Simulation summary

1. cesium sodium silver oxide CsNa2AgO2 (I4/mmm): LDA calculated smallest direct gap 2.304 eV